{"formula": "CuAl2PN4", "sg": "Pmn21", "xc": "HSE06 hybrid DFT", "calculated band gap [eV]": 3.9}
{"formula": "trigonal CuAsSe₂", "sg": "P3m1", "xc": "r2SCAN+rVV10", "calculated band gap [eV]": 0.5}
{"formula": "orthorhombic MgCN₂", "sg": "Pnnm", "xc": "HSE06 hybrid DFT", "calculated band gap [eV]": 5.7}
{"formula": "orthorhombic Ta", "sg": "Cmmm", "case": "without spin polarization", "experiment": "Ta (Im-3m): band gap 0 eV (a metal, no gap)", "xc": "r2SCAN meta-GGA", "calculated band gap [eV]": 0.0}
{"formula": "cubic Li₃In₃Sn₅", "sg": "P4̄3m", "xc": "HSEsol", "calculated band gap [eV]": 0.0}
{"formula": "orthorhombic Fe₂Ni₃Si₃", "sg": "Cmcm", "xc": "r2SCAN meta-GGA", "calculated band gap [eV]": 0.0}
{"formula": "tetragonal NdZn₁₁", "sg": "I4₁/amd", "xc": "r2SCAN meta-GGA", "remark": "4f levels left out", "calculated band gap [eV]": 0.0}
{"formula": "orthorhombic CrRuTe₃", "sg": "Imm2", "xc": "r2SCAN+rVV10", "calculated band gap [eV]": 0.0}
{"formula": "triclinic Ca₂SnS₄", "sg": "P1̄", "experiment": "Ca2SnS4 (orthorhombic): band gap 2.32 eV", "xc": "DD-r2SCANH with spin-orbit coupling", "calculated band gap [eV]": 1.6}
{"formula": "tetragonal K₂Ag₄CdF₁₆", "sg": "P422", "xc": "GW (G₀W₀@r2SCAN)", "calculated band gap [eV]": 5.5}
{"formula": "orthorhombic SrCaSc₂O₅", "sg": "Cmcm", "xc": "r2SCAN meta-GGA", "calculated band gap [eV]": 3.8}
{"formula": "orthorhombic Mn₂Rh₂H", "sg": "Cmce", "xc": "r2SCAN meta-GGA", "calculated band gap [eV]": 0.0}
{"formula": "AuZn2Bi", "sg": "P21/m", "case": "no spin", "xc": "r2SCAN+rVV10", "calculated band gap [eV]": 0.0}
{"formula": "monoclinic NiSiSb", "sg": "P2₁/c", "xc": "HSE06 hybrid DFT", "calculated band gap [eV]": 0.0}
{"formula": "Sr3ScInSb4", "sg": "Pnnm", "xc": "r2SCAN meta-GGA", "calculated band gap [eV]": 0.7}
{"formula": "tetragonal NiVF₄", "sg": "P4̄2₁m", "xc": "r2SCAN+U", "calculated band gap [eV]": 1.5}
{"formula": "YTh2MnC3", "sg": "P4/mmm", "xc": "r2SCAN meta-GGA", "calculated band gap [eV]": 0.0}
{"formula": "orthorhombic LaAsS", "sg": "Pnma", "xc": "r2SCAN+rVV10", "calculated band gap [eV]": 0.4}
{"formula": "Sr2Cu3Co2N3", "sg": "Amm2", "xc": "r2SCAN meta-GGA", "calculated band gap [eV]": 0.0}
{"formula": "rhombohedral Mg₃V₂O₅", "sg": "R3̄m", "xc": "r2SCAN+U", "calculated band gap [eV]": 2.4}
{"formula": "cubic Cs₄WS₅", "sg": "P2₁3", "xc": "HSE06 hybrid DFT", "calculated band gap [eV]": 1.5}
{"formula": "monoclinic Nd₄Cu₅O₁₁", "sg": "C2/m", "xc": "r2SCAN+U", "remark": "4f levels left out", "calculated band gap [eV]": 1.1}
{"formula": "MgHfZn2", "sg": "P3m1", "xc": "r2SCAN meta-GGA", "calculated band gap [eV]": 0.0}
{"formula": "Tl3In2O5(OH)5", "sg": "Pm", "xc": "HSE06 hybrid DFT", "calculated band gap [eV]": 1.8}
{"formula": "monoclinic BiScTe₃", "sg": "P2₁/m", "xc": "r2SCAN+rVV10", "calculated band gap [eV]": 1.0}
{"formula": "sinhalite (MgAlBO₄)", "xc": "DD-r2SCANH", "calculated band gap [eV]": 10.6}
{"formula": "cubic LaNiSb", "sg": "F4̄3m", "xc": "HSE06 hybrid DFT", "calculated band gap [eV]": 0.7}
{"formula": "monoclinic VO₂F", "sg": "Cc", "xc": "HSE06 hybrid DFT", "calculated band gap [eV]": 2.9}
{"formula": "monoclinic Ag₂GeMo₂S₃", "sg": "Pm", "xc": "HSE06 hybrid DFT", "calculated band gap [eV]": 0.0}
{"formula": "monoclinic B₂S₃", "sg": "C2", "experiment": "B2S3 (phase not stated): band gap 3.7 eV", "xc": "r2SCAN meta-GGA", "calculated band gap [eV]": 2.6}
{"formula": "trigonal Cr₂Si", "sg": "P3̄m1", "xc": "r2SCAN meta-GGA", "calculated band gap [eV]": 0.0}
{"formula": "monoclinic CaMgCoSnS₄", "sg": "Pm", "xc": "r2SCAN meta-GGA", "calculated band gap [eV]": 0.3}